Calculated properties

According to r2SCAN+rVV10, the etch step *Y + *OH + HCl(g) → *Y-Cl + H2O(g) (HCl turning OH into H2O; once the site has reacted with 1 HCl) on bare bixbyite Y2O3(111) slab (1.94 nm² cell) has a highest occupied energy level of the slab relative to vacuum after the reaction step and removal of any gaseous product of -6.04 eV, an E_LUMO of the reacted slab (E_vac = 0, any gas product removed) of -2.52 eV and a dipole moment change Δμz per cell (z pointing out of the surface, after minus before the step, any volatile product removed) of -0.29 e Å.
According to HSE06 on r2SCAN geometries, an O atom (bonded to 1 In and 3 Zn; 3.49 Å from the defect) at interstitial H (charge -1; as a hydroxyl; nearest metals Ga at 2.4 Å, In at 2.5 Å, Ga at 2.5 Å, Zn at 2.6 Å and Zn at 2.6 Å) in amorphous oxide with a metal composition of In:Ga:Zn = 5:1:6 (remark: such values missed their lab check; a learned potential made the glass; it may ionize in a larger cell; metals trap two of the electrons, and in HSE06 such forms are almost never as stable as charge +1; includes a lasting rearrangement of the glass) has a C_Q(¹⁷O) of -4.82 MHz.